Simulation summary

| Formula | Space group | System | Method | Calculated energy gap [eV] | experimental value |
|---|---|---|---|---|---|
| PtTiMoS₆ | P3m1, no. 156 | - | HSE06 hybrid DFT | 0.00 | - |
| ordered PtGeTe₀.₅Se₀.₅ | P2₁, no. 4 | uniaxially strained by -2% along [010] | GW (G0W0 from HSE06) | 0.97 | - |
| SnY4S7 | P-3m1 | - | DFT-LDA | 1.35 | - |
| Sc₂BiSb | P-6m2, no. 187 | - | HSE06 hybrid DFT | 0.00 | - |
| Cu₃SbTe₄ | Fmm2, no. 42 | ordered variant in I-4 | v2-sregTM | 0.00 | - |
| CoCu₄In | F-43m, no. 216 | (001) plane strained biaxially by +1.6% | r2SCAN meta-GGA | 0.00 | - |
| Ba6MoWO12 | R-3 | +2% biaxial strain in the (10-10) plane | TPSS | 2.76 | - |
| Rb₂KAs | P6₃/mmc, no. 194 | (0001) plane strained biaxially by -0.5% | r2SCAN meta-GGA | 0.32 | - |
| C16H8F6O6S2 | P-1 | at 6 GPa | RS-DDH | 3.57 | - |
| TeI₄ | I4₁/amd, no. 141 | - | r2SCAN meta-GGA | 1.80 | - |
| NdPd2Sn2 | I4/mmm | -3% uniaxial strain along [100] | HSE06 hybrid DFT | 0.00 | - |
| Cu₂IrAl₃ | P4/mmm, no. 123 | - | r2SCAN meta-GGA | 0.00 | - |
| brookite TiO₂ | Pbca, no. 61 | sheared by +1.12% between the [001] and [010] axes | DFT (PBEsol) | 2.34 | unstrained TiO2 (brookite, Pbca): band gap 3.0 eV |
| BaMoPO6 | P312 | - | SCAN | 1.03 | - |
| TlSbF₄ | C2, no. 5 | - | r2SCAN meta-GGA | 4.34 | - |
| ordered Ti₀.₂₅Zr₀.₇₅Co | Pmmm, no. 47 | - | BEEF-vdW | 0.00 | - |
| Mo2ReSnS8 | Pm | - | HSEsol | 0.00 | - |
| Lu₂GeTe | I-42d, no. 122 | keeping the In₂GeTe lattice | DFT (PBEsol) | 0.22 | - |
| Ca₂TiO₄ | I4/mmm, no. 139 | - | DFT-LDA | 1.91 | - |
| BaZnSb₂ | P4/nmm, no. 129 | - | DFT (PBEsol) | 0.00 | - |
| Na2CdGeSe2Te2 | Fmm2 | - | PBE0 | 1.56 | - |
| Zr2NiAu | Pmc21 | - | AM05 | 0.00 | - |
| Pt₂Ni₂CuRu₃ | I4mm, no. 107 | - | MS0 | 0.00 | - |
| Cd₂SiGeP₃Bi | P1, no. 1 | - | TPSSh | 0.95 | - |